InTe (Fm-3m, No. 225) by r2SCAN+rVV10 -> spin polarisation of the current, negative for the minority spin 0.00 %, root-mean-square Fermi velocity 11.09 10⁵ m/s, lowest plasma frequency of any direction 6.77 eV, resistivity times mean free path 12.0 10⁻¹⁶ Ω m², resistivity times mean free path, along the best axis 12.0 10⁻¹⁶ Ω m², resistivity times mean free path, along the worst axis 12.0 10⁻¹⁶ Ω m²
BaCaMgP2 (Cmc21, No. 36) by Boltzmann equation in r2SCAN -> share of the lattice thermal conductivity that is tunnelling between modes in r2SCAN at 300 K 4.40 %, ratio of the best direction's lattice thermal conductivity to the worst's at 300 K by the Boltzmann equation in r2SCAN 1.77, lattice thermal conductivity in its worst direction at 300 K by the Boltzmann equation in r2SCAN 2.04 W/(m K), mean width of the phonons, as a share of their frequency, in r2SCAN at 300 K 1.7 %, mean lattice thermal conductivity at 300 K by the Boltzmann equation in r2SCAN 2.74 W/(m K)
Na4O4Ti (P-1, No. 2) by TASK -> computed excess of the least direct gap over the band gap in TASK 0.05 eV
C4Nb3Ti (Cmmm, No. 65) by DFT (PBEsol) -> resistivity at 300 K of a square wire 8 nm wide 22.7 μΩ cm
kesterite Ag2SnTe4Zn, temperature: 900, bands: hse06, doping: 19 by Boltzmann transport in two models of scattering (r2SCAN's bands fitted to HSE06's, with spin-orbit coupling) -> two-signed Seebeck coefficient at 900 K -76 μV/K
alpha-Fe2O3 by r2SCAN+U -> density 5.23 g/cm³, energy above competing phases -110 meV/atom [lab value: density 5.12 g/cm³ (hematite)]
Cr7Mo (R-3m, No. 166) by DFT (r2SCAN) -> formation energy 0.06 eV per atom
La2ZnO4 (Pnma) by DFT (r2SCAN) -> volume 17.2 Å³ per atom
β-B4LaO12Sc3 (R32, No. 155) by Boltzmann equation in the hybrid HSE06 -> share of the lattice thermal conductivity that is tunnelling between modes at 300 K by the Boltzmann equation in HSE06 17.59 %, ratio of the best direction's lattice thermal conductivity to the worst's at 300 K by the Boltzmann equation in HSE06 1.05, lattice thermal conductivity in its worst direction at 300 K by the Boltzmann equation in HSE06 3.23 W/(m K), mean width of the phonons, as a share of their frequency, at 300 K by the Boltzmann equation in HSE06 2.24 %, mean lattice thermal conductivity in HSE06 at 300 K 3.4 W/(m K) [lab value: B4LaO12Sc3 (monoclinic, C2/c): thermal conductivity 3.2 W/(m K) (single crystal, 300 K, undoped)]
BiLiO4Si (Pnma, No. 62) by hybrid DFT (HSE06) -> computed band gap 4.69 eV
ordered Hf0.125Zr0.875 (Immm, No. 71), (110) slab by DFT (r2SCAN) -> work function 3.63 eV
Ir3Si5 (P21/c, No. 14) by DFT (r2SCAN) -> volume 14.8 Å³ per atom
Co4Nb4Si7 (I4/mmm, No. 139), (100) slab, spin-paired calculation by DFT (r2SCAN) -> work function 4.82 eV
Cd7Cs3 (Cmmm, No. 65) by phonons alone in PBEsol, at 300 K -> mean free path of electrons at 300 K 2.0 nm
NiPtO2 (R-3m) by r2SCAN+DMFT at 600 K (remark: with mostly assumed scattering) -> paramagnet's electronic thermal conductivity at 600 K by DMFT 66.7 W/(m K)
GaNb3O9 (Pmc21), (102) surface by DFT (r2SCAN) -> surface energy 0.87 J/m²
CuGaMnS3 (Cm, No. 8), (112) slab by DFT (r2SCAN) -> surface energy 0.59 J/m²
ordered ZnSe0.25S0.75 (R3m, No. 160) by hybrid DFT (HSE06) -> formation energy -0.94 eV per atom
Zr5Sb3S (P63/mcm) by DFT (PBEsol) -> bulk modulus 128 GPa
Ga2PrZn2 (I4/mmm, No. 139) by DFT (r2SCAN) -> formation energy -0.57 eV per atom
zinc-blende InSb (F-43m, No. 216) by r2SCAN+rVV10 -> rise of the highest Raman-active line for 1% of linear compression 7.29 cm⁻¹
S3Sb4 (Pnma, No. 62) by r2SCAN+D4 -> bulk modulus 11 GPa
Cu2ZnGeTe3S (Cm) by r2SCANh -> volume 24.7 Å³ per atom
Mg2N2Ti (P-3m1, No. 164) by r2SCAN+rVV10 -> volume 12.0 Å³ per atom